Calculated properties

PBEsol gives the Ir2Si-terminated MnP-type IrSi(101) / 7.3 Cl atoms per nm² / Ir2Si-terminated MnP-type IrSi(101) junction (listed from the bottom up, close-packed rows parallel, the two leads twinned) (remark: the same calculation in r2SCAN missed its lab check; an idealized interface; the parted faces rebuild) an interface-stack work of separation, weakest plane of 0.70 J m⁻².

r²SCAN gives the Σ3 (112)[1-10] symmetric tilt grain boundary in bcc Fe (remark: not checked against measurements; r2SCAN probably overstates its magnetism) a separation energy of 4.91 J m⁻².